DFT results

Q: What does PBE+D3(BJ) give for a 2D slab of MoSSe (Pm) (1 ML)?
A: The hole effective mass (harmonic mean over directions) is 0.670 m_0.

Q: What does hybrid DFT (HSE06) give for a (10-10) film of K2RhF6 (about 10 Å thick, with Cs for the outermost K)?
A: The max. atomic spin moment ms is 0.800 μ_B.

Task: estimate the r²SCAN+rVV10 result for NiSr2TeO6 (I4/m) (remark: not the ground state).
Answer: max. atomic spin moment ms 1.669 μ_B

Task: estimate the optB88-vdW result for SnGeSi14 (Amm2) (remark: doubtful: it includes the strain energy of another functional's geometry).
Answer: GeSi7–SnSi7 mixing energy (I-42m endmembers as reference) 4.342 meV atom⁻¹

Task: estimate the SevenNet-l3i5 (machine-learned potential) result for HfSnGeSiO8 (Pmmm) (remark: doubtful: the cell and its end members may not have kept one structure).
Answer: SnGe2SiO8–SnHf2SiO8 mixing energy (Pmmm endmembers as reference) 55.84 meV atom⁻¹

Task: estimate the DFT (PBEsol) result for VNbIn2O6 (R-3).
Answer: net magnetic moment μ 0.16 μB/atom

Task: estimate the GFN1-xTB (tight binding) result for a neutral S antisite on the Se site in a sheet of TiSSe (supercell of 36 atoms).
Answer: calculated energy gap between occupied and unoccupied states 0.102 eV

Task: estimate the DFT (PBE) result for GaB3Sb4 (Pmm2).
Answer: V/N 20.9 Å^3/atom

Task: estimate the DFT (PBE) result for Ga4AlAsP2Sb2 (Cm).
Answer: electron effective mass 0.04 m_0

As measured, the (001) surface of Fe (Im-3m) has a work function of 4.4 eV ((001) face, approximate value).
Q: What does DFT (PBE) give for alpha-iron(001) surface (15.6 Å slab)?
A: The work function Φ is 3.88 eV.

Q: What does hybrid DFT (HSE06) give for MoTiBa3O8 (R3m)?
A: The calculated VBM–CBM gap is 4.22 eV.

Q: What does rev-vdW-DF2 give for Br incorporated on the Se sublattice in PtSeTe (P3m1) (sublattice concentration 1/9) (remark: doubtful: it includes the strain energy of another functional's geometry)?
A: The substitution energy is 0.14 eV.

Task: estimate the DFT (PBEsol) result for Ta2Si (I4/mcm).
Answer: density of states N(E) averaged over approximately EF ± 0.2 eV 0.568 states/eV per atom

Task: estimate the DFT (PBEsol) result for NaCl-type tin selenide(001) surface (9.0 Å slab) (remark: doubtful: it includes the strain energy of another functional's geometry).
Answer: E_surf 0.30 J m-2

Q: What does PET-OMat-S (machine-learned potential) give for P incorporated on the S sublattice in a sheet of TaS2 (tantalum disulfide) (sublattice concentration 1/24)?
A: The substitution energy is 1.91 eV.

Task: estimate the PET-OMat-S (machine-learned potential) result for WC-type zirconium monosulfide(11-20) surface (5.2 Å slab).
Answer: E_surf 1.30 J m-2

Q: What does PBE+D3(BJ) give for a neutral Cu monovacancy in Sn3CuO4 (Pmm2) (supercell of 32 atoms)?
A: The average outward relaxation of the first-neighbor shell around the defect is 0.143 Å and the maximum host-atom displacement is 0.170 Å.

Task: estimate the PBE0@PBE result for a neutral O vacancy (site 2 of 4) in CaZrTa2O8 (C2) (24-atom cell).
Answer: calculated energy gap between occupied and unoccupied states 2.634 eV

Q: What does r²SCAN+rVV10 give for a 2D slab of BiTeI (bismuth telluroiodide) (P3m1) (1 ML)?
A: The cleaving energy is 0.23 J m-2.

Q: What does PET-OMat-S+D3(BJ) (machine-learned potential) give for I substituting for S (3-fold site) in Sb2S3 (R-3m) (1 in 21)?
A: The substitution energy is -0.06 eV.

Q: What does DFT (r2SCAN) give for GaAl4YN6 (C2)?
A: The ΔHf is -1.17 eV/atom.

Q: What does DFT (PBEsol) give for rock-salt hafnium nitride(001) surface (Fm-3m) (13.6 Å slab)?
A: The density of states N(E) averaged over approximately EF ± 0.2 eV is 0.284 states/eV per atom.

Q: What does DFT (r2SCAN) give for SnTiS4 (P-3m1) (-0.8% biaxial strain in the (0001) plane)?
A: The calculated largest gap near EF is 0.512 eV and the calculated energy gap between occupied and unoccupied states is 0.512 eV.

Task: estimate the DFT (PBE) result for Pb incorporated on the In sublattice in half-Heusler SnInLi (sublattice concentration 1/8).
Answer: density of states N(E) averaged over approximately EF ± 0.4 eV 0.205 states/eV per atom

Task: estimate the MACE-MPA-0 (machine-learned potential) result for a neutral Se monovacancy in W2SeTe3 (P3m1) (24-atom host supercell, chemical potentials taken from the elemental phases) (remark: doubtful: it includes the strain energy of another functional's geometry).
Answer: formation energy E_f 2.95 eV

Q: What does DFT (r2SCAN) give for the (11-20) surface of HgSnCO (R3m) (3.6 Å film)?
A: The calculated VBM–CBM gap is 0.98 eV.

Q: What does revPBE give for the (001) surface of rock-salt ScN (Fm-3m) (6.8 Å film)?
A: The ionization potential is 3.38 eV.

Task: estimate the DFT (PBEsol) result for MoIn2O6(001) surface (P42/mnm) (4.8 Å slab).
Answer: ionization potential 5.00 eV

Q: What does DFT (r2SCAN) give for Al2Ga3Sb5(100) surface (Imm2) (8.7 Å slab)?
A: The average nearest-neighbor distance ⟨dNN⟩ is 2.648 Å, the film thickness (nucleus to nucleus) is 7.134 Å and the closest atom–atom distance is 2.630 Å.

Q: What does DFT (PBEsol) give for AgAu(10-11) surface (R-3m) (5.0 Å slab) (remark: doubtful: it includes the strain energy of another functional's geometry)?
A: The E_surf is 1.33 J m-2.

Q: What does LAK give for a neutral Si vacancy in ZrSiC2 (R3m) (28-atom cell) (remark: doubtful: the moment doesn't fit the electron count, so bands are partly filled on this k-mesh)?
A: The total magnetic moment per cell is 2.445 μ_B and the max. atomic spin moment ms is 0.294 μ_B.

Q: What does DFT (PBE) give for the (11-20) surface of NbSiC2 (R3m) (4.8 Å film)?
A: The average nearest-neighbor distance ⟨dNN⟩ is 1.894 Å, the film thickness (nucleus to nucleus) is 3.342 Å and the closest atom–atom distance is 1.824 Å.